Simulation summary

Crystal	Symmetry	Functional	Static dielectric constant
PtK2Te2	Immm, #71	PBEsol	11.5